- NaBiP4O12 (P21/c): r2SCAN shifted to the HSE06 gap+SOC n(0) 1.70, optical dielectric constant 2.89, refractive index at 589 nm 1.72, static electronic birefringence 0.049, optical anisotropy Δn (589 nm) 0.053, reciprocal dispersive power 43
- monoclinic Mn<sub>3</sub>Cm<sub>2</sub>Sb<sub>3</sub>O<sub>14</sub> (#12): r2SCAN+U abs(m<sub>s</sub>) on Cm (SOC) 6.22 μ_B, net spin magnetic moment including spin–orbit interaction 7.67 μB per formula unit
- orthorhombic Sc-Ag-Ga compound Sc<sub>6</sub>AgGa<sub>5</sub> (#65): DFT-r2SCAN elastic constant C<sub>44</sub> 70.6 GPa, elastic constant C<sub>55</sub> 72.5 GPa, elastic constant C<sub>66</sub> 13.2 GPa
- monoclinic Li<sub>2</sub>MnBr<sub>5</sub> (lithium manganese bromide) (#8): r2SCAN+U+rVV10 hole effective mass at 2° from the c* axis 1.1 m0, effective mass of holes at 2° to the a-axis 3.6 m0, hole eff. mass (b direction) 3.7 m0
- Cr2PaSe6 (C2/m): r2SCAN+rVV10 plasma frequency ω<sub>p</sub> 1.40 eV, root-mean-square Fermi velocity 2.37 ×10⁵ m/s, resistivity–mean free path product (ρλ) 62.8 ×10⁻¹⁶ Ω m², ħω_p,min 0.97 eV, max. plasma freq. 1.90 eV, ρλ along the most favorable axis 36.4 ×10⁻¹⁶ Ω m²
- tetragonal GdCoSi (gadolinium cobalt silicide) (#129): DFT-r2SCAN product of resistivity and electron mean free path along the least favourable axis 42.3 ×10⁻¹⁶ Ω m²
- monoclinic MnPaTiO<sub>6</sub> (manganese protactinium titanium oxide) (#15): DFT-HSE06 theoretical band-gap energy 2.49 eV
- orthorhombic BaBi<sub>2</sub>O<sub>6</sub> (barium bismuth oxide) (#70): DFT-r2SCAN (remark: elastically unstable) elastic constant C<sub>11</sub> 152 GPa, elastic constant C<sub>12</sub> 55.0 GPa, elastic constant C<sub>13</sub> 48.5 GPa, elastic constant C<sub>22</sub> 102 GPa, elastic constant C<sub>23</sub> 72.5 GPa, elastic constant C<sub>33</sub> 152 GPa
- orthorhombic AgPdSbSe<sub>3</sub> (#19): r2SCAN+rVV10 conduction-band effective mass 0.51 m0
- hexagonal Ca-In compound CaIn<sub>2</sub> (#194): DFT-r2SCAN shear modulus 34.1 GPa, Young modulus 81.9 GPa, Poisson's ratio 0.20, density 5.52 g/cm^3, bulk modulus under hydrostatic loading 44.7 GPa, universal anisotropy factor A<sub>U</sub> 0.20
- Zr2As2TeSe (Imm2): DFT-r2SCAN absorption cross section per unit volume of a small sphere in water from 400 to 700 nm 11 μm²/μm³, absorption cross section per unit volume of a small sphere in water from 700 to 1350 nm 5.3 μm²/μm³
- trigonal ordered Hf<sub>1.5</sub>Zr<sub>0.5</sub>BiAs (#156): DFT-r2SCAN theoretical band gap with SOC 0.00 eV
- rhombohedral GaCrV<sub>2</sub>O<sub>6</sub> (gallium chromium vanadium oxide) (#146): r2SCAN+U Pugh's ductility index (B/G) 2.93, longitudinal acoustic velocity 7.89 km s⁻¹, S-wave velocity V<sub>S</sub> 3.82 km s⁻¹, average sound velocity 4.29 km s⁻¹, Debye temperature 594 K, κ<sub>min</sub> 1.9 W/(m K)
- tetragonal Ca<sub>2</sub>NiIr<sub>3</sub>Ge<sub>4</sub> (calcium nickel iridium germanide) (#115): DFT-r2SCAN magnitude of the Ni quadrupole coupling constant 8.35 MHz, position of the highest-frequency peak in the nickel NQR spectrum 4.18 MHz
- monoclinic TlFe<sub>2</sub>S<sub>3</sub> (thallium iron sulfide) (#11): r2SCAN+SOC orbital moment μ<sub>L</sub> of Fe for spins parallel to [1 0 −0.14] 0.034 μ_B, orbital moment μ<sub>L</sub> of Fe for spins parallel to [0.35 0 1] 0.034 μ_B
- tetragonal BiUTe (bismuth uranium telluride) (#129): r2SCAN+rVV10 mean imaginary part of the interband dielectric function from 800 to 2500 nm 20
- monoclinic Ba<sub>3</sub>InGa<sub>2</sub>O<sub>8</sub> (barium indium gallium oxide) (#12): DFT-r2SCAN magnetic moment per atom 0.07 μB/atom
- tetragonal Ni-Zn-Al compound Ni<sub>2</sub>ZnAl<sub>2</sub> (#127): DFT-r2SCAN average QTAIM charge of Ni -1.88 e, average QTAIM charge of Zn 0.10 e, average QTAIM charge of Al 1.82 e
- YZrP2 (P4/mmm): DFT-r2SCAN 4d-projected local density of states at the Fermi level per eV per yttrium atom 0.29, 4d-projected local density of states at the Fermi level per eV per zirconium atom 0.71, 3p-projected local density of states at the Fermi level per eV per phosphorus atom 0.11
- tetragonal UPdAs<sub>2</sub> (uranium palladium arsenide) (#129): DFT-r2SCAN density 10.6 g/cm^3
- AcHgH2F8 (P-1): DFT-r2SCAN mean atoms-in-molecules (AIM) basin volume for Hg 16.5 Å3, mean atoms-in-molecules (AIM) basin volume for Ac 20.9 Å3, mean atoms-in-molecules (AIM) basin volume for H 0.8 Å3, mean atoms-in-molecules (AIM) basin volume for F 14.1 Å3
- tetragonal La-Ti-Pt compound LaTi<sub>2</sub>Pt<sub>2</sub> (#139): DFT-r2SCAN N(E<sub>F</sub>) 0.81 per eV per atom
- Sr5Au2Ga (I4/mcm): DFT-r2SCAN bulk modulus K 29 GPa
- rhombohedral In<sub>2</sub>GaCrO<sub>6</sub> (indium gallium chromium oxide) (#146): DFT-HSE06 theoretical smallest direct band-gap energy E<sub>g</sub>,dir 3.66 eV
- trigonal HgInSBr (#156): r2SCAN+rVV10 centre of gravity of the occupied S 3p states with respect to the top of the valence band -2.58 eV, Br 4p PDOS per atom integrated over occupied states 5.6, centre of gravity of the occupied Br 4p states with respect to the top of the valence band -2.05 eV
- monoclinic C<sub>18</sub>H<sub>17</sub>IO<sub>3</sub> (#4): r2SCAN+rVV10 I 5p PDOS per atom integrated over occupied states 5.0, centre of gravity of the occupied I 5p states with respect to the top of the valence band -2.53 eV
- tetragonal Ca<sub>2</sub>Pd<sub>4</sub>GeAs<sub>3</sub> (#115): DFT-r2SCAN ΔE<sub>f</sub> -0.76 eV per atom
- triclinic Bi<sub>4</sub>(BO<sub>3</sub>)<sub>4</sub>(O<sub>2</sub>) (#2): DFT-r2SCAN conduction-band effective mass 9.40 m0
- tetragonal Nb<sub>4</sub>Co<sub>4</sub>Si<sub>7</sub> (niobium cobalt silicide) (#139): DFT-r2SCAN product of resistivity and electron mean free path along the least favourable axis 25.8 ×10⁻¹⁶ Ω m²
- rhombohedral Ba<sub>3</sub>GdInS<sub>6</sub> (barium gadolinium indium sulfide) (#167): DFT-HSE06 theoretical smallest direct band-gap energy E<sub>g</sub>,dir 3.53 eV
- cubic Ru<sub>2</sub>ZnSb (ruthenium zinc antimonide) (#225): DFT-r2SCAN plasma frequency ω<sub>p</sub> 6.15 eV, root-mean-square Fermi velocity 8.50 ×10⁵ m/s, resistivity–mean free path product (ρλ) 11.2 ×10⁻¹⁶ Ω m²
- CaPtGaAl2 (I4mm): DFT-r2SCAN product of resistivity and electron mean free path along the least favourable axis 13.2 ×10⁻¹⁶ Ω m²